DFT results

Crystal, Functional, Remark, "d_min(Al–Cu), adsorbate Al to surface Cu [Å]", Shortest bond from adsorbate Al to surface Al [Å], max. Al-C bond length (adsorbate) [Å], Longest C–C bond in the adsorbed species [Å]
Al(CH3CH(CH2)CH3)3 adsorbed on Al/Cu-terminated θ-CuAl2(101), rev-vdW-DF2, "some starts fell apart, so it may be short-lived", 2.77, 2.99, 2.04, 1.54